DFT results

Compound & Space group & Functional & Result \\
\hline
Y₂Sc₃ & I4/mmm, #139 & DFT-r2SCAN & largest spin moment within a sphere 0.64 μB \\
KNaCoBr₄ & P2₁/m, #11 & r2SCAN+U+rVV10 & largest spin moment within a sphere 2.59 μB \\
Sc₂MgHf₂ & R3̄m, #166 & DFT-r2SCAN & mean Bader charge (Sc) 0.80 e; mean Bader charge (Mg) -0.55 e; mean Bader charge (Hf) -0.52 e \\
Mg₂HfIn & P4/mmm, #123 & DFT-r2SCAN & plasma frequency 4.40 eV; rms Fermi velocity 6.24 ×10⁵ m/s; resistivity times mean free path 17.3 ×10⁻¹⁶ Ω m²; lowest plasma frequency 4.33 eV; highest plasma frequency 4.43 eV; resistivity times mean free path along best axis 16.8 ×10⁻¹⁶ Ω m² \\
AgInSiS₄ & I4̄, #82 & r2SCAN + SOC & valence spin splitting 0.00 meV; conduction spin splitting 0.00 meV \\
ZrFeIrIn & F4̄3m, #216 & DFT-r2SCAN & magnetic moment 0.00 μB/atom \\
Li₄As₂O₇ & P1̄, #2 & DFT-r2SCAN & distance to the next valence band 0.00 eV \\
Ag₂BeGeO₄ & I4̄, #82 & DFT-r2SCAN & electron density of states mass 0.33 m_e; effective density of conduction states at 300 K 4.8e+18 per cm³; distance to the next conduction band 4.97 eV; hole mass 3.5 m_e; hole density of states mass 14 m_e; effective density of valence states at 300 K 1.3e+21 per cm³ \\
Ni₂Rh & Immm, #71 & DFT-r2SCAN & interband ε2 (0.5 eV) 105; interband ε2 (0.75 eV) 80; interband ε2 (1 eV) 56; interband ε2 (1.25 eV) 47; interband ε2 (1.5 eV) 39; interband ε2 (2 eV) 27 \\
Sc₄AsSe₃ & I4/mmm, #139 & DFT-r2SCAN & wavelength (dip in reflectance) 580 nm; reflectance (dip in reflectance) 12 % \\
Sc2ZrPt3 & Cmmm & DFT-r2SCAN & states at the Fermi level per eV per atom of its element (Sc 3d) 0.64; states at the Fermi level per eV per atom of its element (Zr 4d) 1.13; states at the Fermi level per eV per atom of its element (Pt 5d) 0.30 \\
Nb₂PdSe₂S₄ & C2/m, #12 & r2SCAN+rVV10 & absorption of a small sphere in water (400 to 700 nm) 8.9 μm²/μm³; absorption of a small sphere in water (700 to 1350 nm) 5.3 μm²/μm³ \\